monoclinic AlNbO4 was studied in HSE06 (on a learned potential's structures, which DFT didn't relax again where its forces were small, with any size correction from that potential's own relaxations, and in HSE06's lattice), where its lowest barrier to long-range interstitial Cu migration with the HSE06 hybrid functional equals 0.641 eV. double perovskite La2MgGeO6 was studied in HSE06 (on a learned potential's structures, which DFT didn't relax again where its forces were small, with any size correction from that potential's own relaxations, and in HSE06's lattice) (remark: here with no correction for the supercell's size), where its lowest barrier to long-range interstitial Cu migration with the HSE06 hybrid functional equals 0.677 eV. trigonal MgZn4O5 (P3m1) was studied in a search for hops corrected in HSE06 (with a learned potential, which alone relaxed some or all structures), where its lowest barrier to long-range interstitial Cu migration with the HSE06 hybrid functional equals 0.387 eV. Within a search for hops corrected in HSE06 (with a learned potential, which alone relaxed some or all structures), MgFeSiO4 olivine (ion: Cu, by: interstitial, directions: 1) is found to have a lowest barrier to long-range interstitial Cu migration with the HSE06 hybrid functional of 0.76 eV.